compound  symmetry  functional  atomic volume [Å³/atom]
NaLiW2N2F8  #1  PBE  15.2
Bi4SnS7  P-3m1  r2SCAN+rVV10  25.8